Task: estimate the vdW-DF-C09 result for orthorhombic Ge1 Ni1 Pt1 Si1 (#26) (ε_biax = -1% in the (001) plane).
Answer: electronic density of states near the Fermi level (within about 0.2 eV) 0.244 states/eV per atom

Task: estimate the r2SCAN meta-GGA result for orthorhombic S5 Ta2 (#65).
Answer: electronic density of states near the Fermi level (within about 0.2 eV) 0.500 states/eV per atom